Simulation summary

gas-phase dissociation GaMe2(NH2) → GaMe2 + NH2; CCSD(T)//ωB97X-D3(BJ) (remark: not checked against measurements); bond dissociation energy at 0 K 4.06 eV
aluminum nitride, zinc substitutional on aluminum (Zn_Al); DD-RSH-CAM (remark: a lower state may be missing; a further charge may be stable; this method missed its lab check); most positive thermodynamically stable charge state 1 e; q_min (lowest stable charge state) -1 e
gas-phase reaction BH2(vinyl) → BH2 + vinyl; a collision-limit estimate on CCSD(T)//PBE0-D3(BJ) (remark: not checked against measurements); log10 of an upper bound on the high-pressure rate constant in s⁻¹ at 200 °C -34.9; log10 of an upper bound on the high-pressure rate constant in s⁻¹ at 300 °C -25.6; log10 of an upper bound on the high-pressure rate constant in s⁻¹ at 400 °C -19.0
splitting of Ru(PF2)2(PF3)* into co-products Ru(PF2)2* and PF3* on the (0001) face of ruthenium; harmonic transition-state theory on optB88-vdW//rev-vdW-DF2 (remark: the same calculation in rev-vdW-DF2 missed its lab check on barriers; a ligand is bound by another atom than usual); log10 of the forward rate coefficient in s⁻¹ at 200 °C 8.3; log10 of the forward rate coefficient in s⁻¹ at 300 °C 9.2; log10 of the forward rate coefficient in s⁻¹ at 400 °C 9.7
gaseous Mo(tBu)Cl5, name: (tert-butyl)pentachloromolybdenum; B2GP-PLYP-D3(BJ)//ωB97X-D3(BJ) (remark: not checked against measurements; lacks the spin-orbit correction); vertical detachment energy (VDE) of the structurally rearranged anion 2.37 eV
amorphous In-Zn mixed oxide with a molar In-to-Zn ratio of 1:3, Zn atom (bonded to 4 O at 1.96 to 2.04 Å), melt-quench model no. 3, without defects; LAK on r2SCAN geometries (remark: such values missed their lab check; a learned potential made the glass); ⁶⁷Zn NQCC (C_Q) 17.0 MHz
hydroxylated monoclinic ZrO2(-111), with 4.5 bridging OH per nm², reaction O-[C4H12NSi]* + HfCl4 → O-HfCl3* + [C4H12NSi]Cl* at a full inhibitor layer of bis(dimethylamino)dimethylsilane (bound by SiMe2(NMe2)2 + H* → SiC4H12N* + C2H7N; 2.3 per nm²), less one molecule per cell,, 1.33 nm² cell, gas at 10 Pa; transition-state theory on optB88-vdW//r2SCAN+rVV10 (remark: not checked against measurements; the product can fall back, so it assumes a further step that takes 1 s; with estimated vibrations); log10 of the net rate per site in s⁻¹ at 150 °C, ignoring competing reactions -16.8; log10 of the net rate per site in s⁻¹ at 250 °C, ignoring competing reactions -12.9; log10 of the net rate per site in s⁻¹ at 350 °C, ignoring competing reactions -10.8
the gas-phase dissociation Mo(MeCp)(CO)2(NO)⁺ → Mo(MeCp)(CO)(NO) + CO⁺; ωB97M-V//ωB97X-D3(BJ) (remark: not checked against measurements; the double hybrid and the other functionals disagree); D(0 K) 8.95 eV
monoclinic hafnium oxide [No. 14], nitrogen substitutional on oxygen (N_O), on O bonded to 3 Hf at 2.08 Å on average, magnetization 0 μB per cell at charge +3 and 1 μB per cell at charge +2, not the lowest-energy form at charge +2; r2SCAN (remark: one charge is never the lowest (negative U); a lower electronic state was found; the host also self-traps holes; such energies were too low in their lab check); vertical optical ionization energy, hole to the valence band, initial charge state +3 4.30 eV
surface reaction PF(ads) → F(ads) + P(ads) on Co(0001); rev-vdW-DF2 (remark: this method missed its lab check); Ea from the adsorbed reactant 0.77 eV
polar orthorhombic (Pca21) ZrO2 with La on 3.12% of the cation sites and F on 1.56% of the anion sites, stress-free, one quasi-random Zr31LaO63F cell, uniform polarization reversal with the polar and spacer layers swapping roles; PBEsol (remark: the same calculation in r2SCAN+rVV10 missed its lab check; real films switch at far lower fields); intrinsic coercive field from the maximum slope of the switching path, forward 9.8 MV/cm; backward intrinsic coercive field (maximum-slope estimate from the switching path) 8.0 MV/cm
gaseous C2F2, name: difluoroacetylene; ωB97M-V//ωB97X-D3(BJ) (remark: not checked against measurements; spin-contaminated); anion VDE 2.29 eV
gaseous MgEt(OH), name: ethyl(hydroxo)magnesium; binary-encounter-Bethe (BEB) theory on Hartree-Fock orbitals with an ωB97M-V threshold (remark: not checked against measurements); electron-impact ionization rate constant (Maxwellian EEDF, Te = 2 eV) 3.4e-16 m³/s; electron-impact ionization rate constant (Maxwellian EEDF, Te = 3 eV) 2.5e-15 m³/s; electron-impact ionization rate constant (Maxwellian EEDF, Te = 5 eV) 1.5e-14 m³/s; electron-impact ionization rate constant (Maxwellian EEDF, Te = 10 eV) 7.5e-14 m³/s
C6* chain formation from the C6* ring on silicon-terminated NbSi2(10-12), chain-C6: a chain of bare carbon atoms, ring-C6: a ring of bare carbon atoms; optB88-vdW//rev-vdW-DF2 (remark: the same calculation in rev-vdW-DF2 missed its lab check; the surface itself rearranges); Ea from the adsorbed reactant 0.50 eV
YMgPd [No. 189], after r2SCAN structural relaxation; PBEsol + Boltzmann transport with a constant relaxation time (remark: the same calculation in r2SCAN missed its lab check on Hall coefficients for a constant mean free path; the mean Hall coefficient's sign depends on the scattering that is assumed; so anisotropic that a polycrystal's value can lie far from the mean); 295 K ordinary Hall coeff. (low field, B along a, − for electrons, + for holes) -1.34 ×10⁻¹⁰ m³/C; low-field ordinary Hall coefficient RH at 295 K for B ∥ c -5.00 ×10⁻¹⁰ m³/C; ordinary Hall coefficient R0 in the weak-field limit at 295 K, averaged over directions (negative for electron-like carriers) -2.56 ×10⁻¹⁰ m³/C
Ni grown pseudomorphically on Mo(110), 3 ML; r2SCAN+rVV10; E_vac − EF 4.56 eV; shortest distance between the first layer and substrate Mo atoms 2.48 Å; average Bader charge of the first-layer atoms -0.25 e; size of the outermost atomic layer's Hirshfeld spin moment, per atom 0.89 μB; d-band centre of the outermost atomic layer, referenced to the Fermi energy -1.51 eV
Sb-doped SiGe (F-43m, 8.7×10²⁰ cm⁻³, 3.7% of Ge sites substituted), ordered alloy, periodically repeated neutral dopants, lattice constants fixed at the undoped r2SCAN values, no SOC; LAK on r2SCAN geometries (remark: not checked against measurements); dopant scattering strength for electrons 0.12 eV from the band edge at scattering vector 1.07 Å⁻¹, as rms matrix element times cell volume 21 eV Å³
an O vacancy near the interface of amorphous Al2O3 on amorphous In3GaZn2O8, 0.1 Å into the amorphous In3GaZn2O8 from interface 1, at a site bonded to 1 Al + 1 Ga + 1 In, Fermi level at the VBM of amorphous In3GaZn2O8, against O2 molecules; HISS (remark: one site in one model; not checked against measurements); defect formation energy E_f for q = +1 1.53 eV; defect formation energy E_f for q = 0 4.41 eV
amorphous Ga-Zn mixed oxide with a molar Ga-to-Zn ratio of 2:1, Ga atom (bonded to 4 O; to 5 O without the defect; 3.48 Å from the defect) at an O vacancy (charge +2; the missing O was bonded to 3 Ga; nearest metals Ga at 2.4 Å, Ga at 2.5 Å, Ga at 2.6 Å, Ga at 2.8 Å and Zn at 3.0 Å); r2SCAN (remark: such values missed their lab check; a learned potential made the glass; includes a lasting rearrangement of the glass); gallium-71 quadrupolar coupling C_Q 19.4 MHz; EFG asymmetry parameter η 0.13
amorphous InGaZnO_x (In/Ga/Zn molar ratio 1/3/6), Zn atom (neighbours O at 1.88, 1.94 and 2.04 Å; nearest metal Ga at 3.00 Å; 1.89 Å from the defect) with the most spin in its sphere at an O vacancy (charge +1; the missing O was bonded to 4 Zn; nearest metals Zn at 1.9 Å, Zn at 2.0 Å, Zn at 2.3 Å, Zn at 2.5 Å and Zn at 2.6 Å); HSE06 on r2SCAN geometries (remark: not checked against measurements; a learned potential made the glass; it may ionize in a larger cell; the isotropic part lacks core polarization; this form is never the stable one in HSE06); isotropic ⁶⁷Zn hyperfine coupling constant 182 MHz; smallest-magnitude principal value of the ⁶⁷Zn hyperfine tensor 173 MHz; intermediate-magnitude principal value of the ⁶⁷Zn hyperfine tensor 178 MHz; zinc-67 principal hyperfine parameter A of largest magnitude 196 MHz
C_Si defect 1.9 Å beneath the Co/Si-terminated (110) surface of CoSi2; r2SCAN+rVV10 on rescaled rev-vdW-DF2 geometries (remark: the same calculation in rev-vdW-DF2 missed its lab check on pure metals); reaction energy for C substitution on the Si site, consuming CH4(g) and producing 2 H2(g) and Si(s) 3.55 eV; segregation energy ΔE_seg referenced to a like site 3.8 Å beneath the surface (negative values favour this site) -0.55 eV
the gas-phase dissociative electron attachment e⁻ + PbOF → PbF + O⁻; B2GP-PLYP-D3(BJ)//ωB97X-D3(BJ) (remark: not checked against measurements); thermodynamic energy threshold E_thr at 0 K 1.26 eV
gas-phase formation of WHCl5 and SiHCl3 from WCl6 and SiH2Cl2 via ligand exchange; PW6B95-D3(BJ)//ωB97X-D3(BJ) (remark: not checked against measurements); 298 K reaction enthalpy -6.4 kJ/mol
wurtzite AlN co-doped with Mg (12.5% of cation sites) and Zr (12.5% of cation sites), zero pressure, one Al36Mg6Zr6N48 SQS, single-domain state; HSE06 (remark: not checked against measurements); piezoelectric coefficient e33 2.47 C m⁻²; piezoelectric coefficient e31 -0.74 C m⁻²; piezoelectric coefficient e15 -0.27 C m⁻²; piezoelectric stress constant e31,f of a clamped thin film -1.97 C m⁻²
aqueous cleavage of the Si-N bond of Si(OPO(OH)2)(OH)2-NHSiH3 (a cluster model of nitride in phosphoric acid) by HF with H3O⁺, microsolvated by 3 additional H2O, c(preassociated etchant) = 1 mol/L, associative path; ωB97M-V/SMD//B3LYP-D4 (remark: this method missed its lab check; ωB97M-V's Si-N barriers are far below those from measured etch rates); gas-phase electronic component of the free-energy barrier at 25 °C 39.5 kJ/mol; implicit solvation term in ΔG‡ (25 °C) -15.9 kJ/mol; zero-point correction to the Gibbs free energy barrier at 25 °C -7.1 kJ/mol; thermal contribution to the activation enthalpy (excluding zero-point energy) at 25 °C 0.5 kJ/mol; −TΔ‡S (25 °C) -1.2 kJ/mol
the gas-phase dissociative electron attachment e⁻ + YH2(OH) → YH(OH)⁻ + H; CCSD(T)//ωB97X-D3(BJ) (remark: not checked against measurements); thermodynamic energy threshold E_thr at 0 K 2.05 eV
ZrCp(NMe2)3 adsorbed on dried amorphous SiO2, with strained, exposed Si and 1.4 free OH per nm², coverage 0.69 per nm², intact; r2SCAN+rVV10 (remark: partly dissociated, with a bond stretched by over 18%; one small patch, and a learned potential made the glass; the surface is metastable, as it has a lower form; at best metastable, as a reacted form is lower in r2SCAN+rVV10); Q_Bader(adsorbate), net 0.02 e; E_vac(after adsorption) − E_vac(before adsorption) -1.59 eV
reaction Ti(CH3CH(CH3)O)2(NH3)* → Ti(CH3CH(CH3)O)2(NH2)* + H* on N/Ti-terminated TiN(100); harmonic transition-state theory on rev-vdW-DF2 (remark: this method missed its lab check on barriers; the barrier may be too low, as DFT didn't follow the whole path); log10 of the forward rate coefficient in s⁻¹ at 200 °C 8.7; log10 of the forward rate coefficient in s⁻¹ at 300 °C 9.3; log10 of the forward rate coefficient in s⁻¹ at 400 °C 9.7; log10 of the reverse rate constant in s⁻¹ at 300 °C, per site at unit coverages 6.1
otherwise clean Si(001)-2×1 in which one P atom sits in the nearest like top site that has no bond to the site, reaction SiH2Cl* → SiH2* + Cl* (decomposition of an adsorbed fragment; the group's Cl moves to a surface Si atom that is three or more bonds from its site, and its Si atom bonds to a surface Si atom that is two bonds from its site) at the two atoms of one dimer (Si-SiH2Cl and Si-Cl), A = 2.36 nm² per surface cell; RPBE//r2SCAN+rVV10 (remark: not checked against measurements); best-site reaction energy to the product, among the sites sampled -0.71 eV
4H-silicon carbide [No. 186], ruthenium substitutional on silicon (Ru_Si), lowest-energy configuration for each charge state; DD-r2SCAN (remark: not checked against measurements); algebraically smallest eigenvalue of Pij, the elastic dipole tensor, in the 0 charge state (positive if the crystal expands) 7.5 eV; middle principal value of the elastic dipole tensor Pij at q = 0 (positive = expands the crystal) 7.5 eV; maximum eigenvalue of the elastic dipole tensor Pij for q = 0 (positive = expansive) 7.8 eV
bixbyite indium oxide, sulfur substitutional on oxygen (S_O), total magnetization (μB): 0 for q = +4, 1 for q = +3, metastable minimum for q = +4; HISS (remark: the same atoms are lower as another defect; one charge is never the lowest (negative U); this method missed its lab check); (3+/4+) CTL above the VBM 1.14 eV; (3+/4+) CTL below the CBM 2.41 eV
process e⁻ + TiCl3(NSi2H6) → TiCl3 + NSi2H6⁻ (dissociative attachment, gas phase); r2SCAN-D4//ωB97X-D3(BJ) (remark: not checked against measurements); thermodynamic energy threshold E_thr at 0 K 0.97 eV